DFT results

Q: What does r2SCAN give for tin hexathiohypodiphosphate (Sn2P2S6) in Pc (remark: signs depend on the cell's orientation)?
A: The electrons' part of the Pockels coefficient (r21) is -0.71 pm/V, the electrons' part of the Pockels coefficient (r51) is 0.69 pm/V, the electrons' part of the Pockels coefficient (r33) is 1.85 pm/V, the electrons' part of the Pockels coefficient (r42) is 0.57 pm/V, the electrons' part of the Pockels coefficient (r62) is -0.68 pm/V and the electrons' part of the Pockels coefficient (r31) is -0.47 pm/V.

Task: estimate the r²SCAN and r²SCAN+rVV10 result for ordered Mg0.5Zn0.5Se in Pmc21 (remark: signs depend on the cell's orientation).
Answer: electrons' part of the Pockels coefficient (r33) -1.31 pm/V, electrons' part of the Pockels coefficient (r42) 0.66 pm/V, electrons' part of the Pockels coefficient (r23) 0.68 pm/V, electrons' part of the Pockels coefficient (r13) 0.57 pm/V and electrons' part of the Pockels coefficient (r51) 0.57 pm/V

Task: estimate the r2SCAN result for Sm3Si6N11 in P4bm (remark: signs depend on the cell's orientation).
Answer: electrons' part of the Pockels coefficient (r13) -0.59 pm/V, electrons' part of the Pockels coefficient (r33) 0.46 pm/V and electrons' part of the Pockels coefficient (r51) -0.62 pm/V

Task: estimate the r²SCAN and r²SCAN+rVV10 result for Ag2HgI4 in I-4 (remark: signs depend on the cell's orientation).
Answer: electrons' part of the Pockels coefficient (r41) -4.51 pm/V, electrons' part of the Pockels coefficient (r63) -4.49 pm/V, electrons' part of the Pockels coefficient (r51) 0.77 pm/V and electrons' part of the Pockels coefficient (r13) 0.77 pm/V